Simulation summary

According to r2SCAN+rVV10, Cs3NaU3Se8 (#166) has a CBM effective mass of 4.60 m_0. At the r2SCAN+U level, RbNb3VCl11 (#62) shows a theoretical energy band gap of 0.62 eV. According to r2SCAN+rVV10 shifted to the HSE06 gap, C7H7NO3 (#2) has a refractive index n (λ → ∞) of 1.86, a high-frequency dielectric constant of 3.47, a refractive index n (λ = 589 nm) of 1.96, a long-wavelength birefringence of 0.584, a birefringence at 589 nm of 0.746 and an Abbe value of 9.7. According to r2SCAN+rVV10, PbCdOF2 (Cmcm) has an average QTAIM charge of Pb of 1.45 e, an average QTAIM charge of Cd of 1.37 e, an average QTAIM charge of O of -1.21 e and an average QTAIM charge of F of -0.80 e. According to r2SCAN+rVV10, Rb2PdI3F (#38) has a b-axis electron effective mass of 0.23 m_0, an electron effective mass along c of 0.62 m_0 and a me*[100] of 5.3 m_0. According to r2SCAN, Sr2CaAu2 (#127) has a N(EF) of 0.70 per eV per atom. According to r2SCAN+rVV10, Rb6CaCl8 (#148) has a CBM effective mass of 0.48 m_0. According to r2SCAN+rVV10, AgRh4Te8 (#216) has a reflectance at a wavelength of 450 nm of 47 %, a reflectance at a wavelength of 550 nm of 43 %, a reflectance at a wavelength of 633 nm of 44 % and a reflectance at a wavelength of 650 nm of 44 %. At the r2SCAN+U level, Ba2YFeO5 (Cmc21) shows a formation enthalpy of -2.88 eV atom⁻¹. At the r2SCAN+rVV10 level, Cs4HI2Br (#10) shows a hydrogen electric field gradient (Vzz) of -0.013 ×10²¹ V/m², an asymmetry parameter of the electric field gradient at H of 0.26, an absolute value of the nuclear quadrupole coupling constant of hydrogen of 0.0009 MHz, a highest pure quadrupole resonance frequency of hydrogen of 0.0007 MHz, a bromine electric field gradient (Vzz) of -1.35 ×10²¹ V/m² and an asymmetry parameter of the electric field gradient at Br of 0.52. At the r2SCAN level, Ni3Zn2 (R-3m) shows an interband part of Im ε(ω) at a photon energy of 0.5 eV of 68, an interband part of Im ε(ω) at a photon energy of 0.75 eV of 38, an interband part of Im ε(ω) at a photon energy of 1 eV of 25, an interband part of Im ε(ω) at a photon energy of 1.25 eV of 21, an interband part of Im ε(ω) at a photon energy of 1.5 eV of 20 and an interband part of Im ε(ω) at a photon energy of 2 eV of 15. According to r2SCAN, La2Rh4CuSb3 (#115) has a lightness in the CIE L*a*b* color space of 75, an a* of 0.00, a CIELAB b* of 1 and a CIE 1976 a,b chroma of 1. According to HSE06, NbVO4 (#14) has a theoretical direct gap Eg^dir of 2.61 eV. At the r2SCAN level, perovskite-type YRh3B (Pm-3m) shows a mean-field ordering temperature of 120 K, a θCW of 120 K and a magnon band width of 485 meV. At the r2SCAN level, Pt12Cu3Al (#123) shows a nearest-neighbour bond length d(Pt–Cu) of 2.73 Å, a smallest platinum–platinum separation d_min of 2.73 Å and a nearest-neighbour bond length d(Pt–Al) of 2.74 Å. At the r2SCAN level, BaPd4Si2 (#136) shows a G-modulus of 38.5 GPa, a modulus of elasticity of 104 GPa, a Poisson's ratio ν of 0.35, a density ρ of 8.23 g cm⁻³, a bulk modulus (K) of 112 GPa and an AU of 1.5. At the r2SCAN+rVV10 shifted to the HSE06 gap level, Cs2BaCl4 (#55) shows a refractive index n (λ → ∞) of 1.60, a high-frequency dielectric constant of 2.57, a refractive index n (λ = 589 nm) of 1.62, a long-wavelength birefringence of 0.011, a birefringence at 589 nm of 0.011 and an Abbe value of 48. According to r2SCAN+U+rVV10, Tl3VBr6 (P21/c) has a vanadium electric field gradient (Vzz) of 6.91 ×10²¹ V/m², an asymmetry parameter of the electric field gradient at V of 0.29, an absolute value of the nuclear quadrupole coupling constant of vanadium of 8.69 MHz and a highest pure quadrupole resonance frequency of vanadium of 1.85 MHz. At the r2SCAN level, YNiAl2 (Cmmm) shows a 4d-projected electron count per Y site in the occupied bands of 2.1, an EF-referenced center of mass of the occupied Y 4d partial DOS of -2.06 eV, a 3d-projected electron count per Ni site in the occupied bands of 8.9, an EF-referenced center of mass of the occupied Ni 3d partial DOS of -2.07 eV, a 3p-projected electron count per Al site in the occupied bands of 2.4 and an EF-referenced center of mass of the occupied Al 3p partial DOS of -2.63 eV. According to r2SCAN, CaCuSn (#62) has a dip position in the reflection spectrum of 740 nm and a R at the reflectance dip of 36 %. At the r2SCAN+rVV10 shifted to the HSE06 gap level, C24H24N10O8Zn (#2) shows a refractive index n (λ → ∞) of 1.87, a high-frequency dielectric constant of 3.49, a refractive index n (λ = 589 nm) of 1.97, a long-wavelength birefringence of 0.594, a birefringence at 589 nm of 0.772 and a direct optical absorption onset E_onset at 1 μm⁻¹ of 3.37 eV. At the r2SCAN level, Pd3Pt4In2 (#12) shows a G-modulus of 54.1 GPa, a modulus of elasticity of 149 GPa, a Poisson's ratio ν of 0.37, a density ρ of 15.3 g cm⁻³, a bulk modulus (K) of 197 GPa and an AU of 0.73. According to r2SCAN, La2Ag4Zn3Al (#115) has a reflectance at a wavelength of 450 nm of 61 %, a reflectance at a wavelength of 550 nm of 65 %, a reflectance at a wavelength of 633 nm of 66 % and a reflectance at a wavelength of 650 nm of 66 %. According to r2SCAN, langasite-type BNGS has a barium electric field gradient (Vzz) of -7.37 ×10²¹ V/m², an asymmetry parameter of the electric field gradient at Ba of 0.92, an absolute value of the nuclear quadrupole coupling constant of barium of 42.0 MHz, a highest pure quadrupole resonance frequency of barium of 23.8 MHz, a gallium electric field gradient (Vzz) of -6.82 ×10²¹ V/m² and an asymmetry parameter of the electric field gradient at Ga of 0.01.